bixbyite indium(III) oxide, Br incorporated on the O sublattice, charge +2, spin 1/2, about C1 symmetry, nucleus: In with 5 O at 2.06 to 2.22 Å and 1 Br at 2.97 Å, 5.12 Å from the atom with the most spin by PBEsol on HSE06 geometries => quadrupole coupling eQVzz/h of ¹¹⁵In 147 MHz, net spin on the atom (in its Voronoi cell) 0.006 electrons